DFT results

trigonal Hf2S2SeTe in P3m1; rVV10; density of states within about 0.2 eV of the Fermi energy 0.229 states/eV per atom; arithmetic mean of the Voigt and Reuss shear moduli 21.31 GPa; Hill Young's modulus EH 53.11 GPa; stiffness matrix element C11 105.5 GPa; stiffness matrix element C12 22.31 GPa; stiffness matrix element C13 12.72 GPa
trigonal HfTaGaC in P-3m1; optB88-vdW; density of states within about 0.2 eV of the Fermi energy 0.294 states/eV per atom
PdNiP in P-62m, on the lattice of FeNiP; HSE06; density of states within about 0.2 eV of the Fermi energy 0.301 states/eV per atom
orthorhombic BaAgZnAl2 in Imm2; r2SCAN; density of states within about 0.2 eV of the Fermi energy 0.590 states/eV per atom; intraband plasma frequency ωp (isotropic average) 4.560 eV; direction-averaged resistivity scaling figure of merit (ρ0λ) 15.01 10⁻¹⁶ Ω m²
tetragonal CsZn4BiAs2 in P4/mmm; PBEsol+SOC; density of states within about 0.2 eV of the Fermi energy 0.119 states/eV per atom
cubic Rh3Co in Pm-3m; optB86b-vdW; density of states within about 0.2 eV of the Fermi energy 1.567 states/eV per atom; mean Fermi velocity ⟨vF⟩ 3.407 10⁵ m/s; spin polarization around the Fermi energy 2.57 %; largest single-site spin moment (m_max) 1.777 μB
tetragonal Y3Co2Ga in P4/mmm, -1.5% (001) biaxial strain; r²SCAN+rVV10; density of states within about 0.2 eV of the Fermi energy 0.488 states/eV per atom; spin polarization around the Fermi energy -3.86 %; largest single-site spin moment (m_max) 1.481 μB
cubic Nb2TiMo in Fm-3m; optB88-vdW; density of states within about 0.2 eV of the Fermi energy 1.484 states/eV per atom; mean Fermi velocity ⟨vF⟩ 4.388 10⁵ m/s
rhombohedral Ir3Cu in R-3m, in the unit cell of Ir3Pt; HSE03; density of states within about 0.2 eV of the Fermi energy 0.692 states/eV per atom; mean Fermi velocity ⟨vF⟩ 6.271 10⁵ m/s
trigonal TiGeS2Se2 in P-3m1; r²SCAN+rVV10; density of states within about 0.2 eV of the Fermi energy 0.156 states/eV per atom; arithmetic mean of the Voigt and Reuss shear moduli 23.56 GPa; Hill Young's modulus EH 58.94 GPa; stiffness matrix element C11 140.1 GPa; stiffness matrix element C12 37.63 GPa; stiffness matrix element C13 10.67 GPa
tetragonal CaPt3Ga4 in P4/mmm, in the unit cell of SrPt3Ga4; LDA; density of states within about 0.2 eV of the Fermi energy 0.428 states/eV per atom
TiN in Pm-3m; r2SCAN; density of states within about 0.2 eV of the Fermi energy 0.823 states/eV per atom; arithmetic mean of the Voigt and Reuss shear moduli 88.51 GPa; Hill Young's modulus EH 234.2 GPa; stiffness matrix element C11 400.1 GPa; stiffness matrix element C12 131.3 GPa; stiffness matrix element C44 66.52 GPa; vs measured: TiN (Fm-3m): shear modulus 173 GPa (Brillouin scattering), Young's modulus 340 GPa
cubic SnGe in F-43m, +4.5% (001) biaxial strain; LDA; density of states within about 0.2 eV of the Fermi energy 0.090 states/eV per atom; energy difference ΔE with respect to the unstrained lattice 26.56 meV per atom; mean in-plane normal stress in the tension-positive convention 3.304 GPa
Y2ErAuZn2 in P-3m1; HSE06; density of states within about 0.2 eV of the Fermi energy 0.589 states/eV per atom; spin polarization around the Fermi energy 0.97 %; largest single-site spin moment (m_max) 3.051 μB
tetragonal Hf2PdPt3 in P4mm; r2SCAN; density of states within about 0.2 eV of the Fermi energy 0.520 states/eV per atom; intraband plasma frequency ωp (isotropic average) 4.434 eV; basal-plane Drude plasma energy ħω_p 4.726 eV; ωp ∥ c 3.781 eV; direction-averaged resistivity scaling figure of merit (ρ0λ) 13.30 10⁻¹⁶ Ω m²; in-plane ρλ product 12.25 10⁻¹⁶ Ω m²
orthorhombic TaPd5 in Cmmm, ε_biax = +2.4% in the (010) plane, all other strains zero; rev-vdW-DF2; density of states within about 0.2 eV of the Fermi energy 0.544 states/eV per atom